Task: estimate the DFT-PBE result for HfSi8Ti3W3Zr (space group Pmm2) (-1.2% isotropic strain within the (001) plane).
Answer: N(E) within ~0.4 eV of EF 0.567 states/eV per atom and mean in-plane stress σ∥ (positive = tensile) -3.135 GPa